Calculated properties

compound  case  functional  remark  shortest bond from adsorbate Mo to surface Mo [Å]  shortest bond from adsorbate C to surface Mo [Å]  shortest bond from adsorbate O to surface Mo [Å]  shortest bond from adsorbate H to surface Mo [Å]  longest Mo-C bond length within the adsorbate [Å]  longest C-C bond length within the adsorbate [Å]
MoHCp(CO)3 adsorbed on Mo(110) precovered with 1.7 (Cp) per nm²  1.75 nm² cell  rev-vdW-DF2  an adsorbed state may be short-lived; it may split as it lands  2.84  2.05  2.14  1.87  2.36  1.43